| formula | symmetry | theory | lightness in the CIE L*a*b* color space | CIE a* | colour coordinate b* | chroma in the CIE L*a*b* colour space |
|---|---|---|---|---|---|---|
| orthorhombic SrIn$_3$ | Cmcm | r2SCAN | 86 | 0.00 | 4 | 4 |
| orthorhombic Ca$_3$Co$_2$Ge$_7$ | Cmmm | r2SCAN | 75 | 3 | -3 | 4 |
| monoclinic La$_4$Pd$_2$Cu$_5$ | P2/m | r2SCAN | 76 | 2 | 4 | 5 |
| monoclinic La$_4$Rh$_2$Ag$_5$ | P2/m | r2SCAN | 77 | 2 | 5 | 5 |
| tetragonal Pd$_6$AgSb | P4/mmm | r2SCAN | 82 | 2 | 3 | 4 |
| La3Pd4Zn2 | C2/m | r2SCAN | 73 | 6 | 2 | 7 |
| tetragonal Y$_2$RhPd$_3$Ge$_4$ | P$\bar{4}$m2 | r2SCAN | 77 | 4 | 6 | 7 |
| trigonal Zr$_4$In$_2$CP | P$\bar{3}$m1 | r2SCAN | 76 | -2 | 1 | 2 |
| cubic Cr$_{23}$C$_6$ | Fm$\bar{3}$m | r2SCAN | 80 | 0.00 | -1 | 1 |
| monoclinic Ni$_4$CuSb | C2/m | r2SCAN | 78 | 2 | 3 | 3 |
| cubic La$_6$CBi$_2$ | Fm$\bar{3}$m | r²SCAN+rVV10 | 65 | 14 | -13 | 19 |
| RbPdH3 | P63/mmc | r2SCAN | 69 | 0.00 | 0.00 | 0.00 |
| cubic ZrFe$_4$Pt | F$\bar{4}$3m | r2SCAN | 82 | 1 | 6 | 6 |
| Pd12CuZn3 | P4/mmm | r2SCAN | 83 | 1 | 1 | 2 |
| rhombohedral RaAgF$_6$ | R$\bar{3}$m | r2SCAN | 46 | -1 | -7 | 7 |
| monoclinic VHSe | P2$_1$/m | r²SCAN+rVV10 | 68 | -4 | -3 | 5 |